Calculated properties

Na2CePuBr8 [P2/m] was studied in r2SCAN+U, where its computed least direct gap equals 1.59 eV and its computed band gap with spin-orbit coupling equals 1.76 eV.

CrRh3 [Pmmn] was studied in r2SCAN + spin-orbit coupling, where its magnetic anisotropy constant equals 0.56 MJ/m³ and its magnetic anisotropy energy equals 0.19 meV per magnetic atom.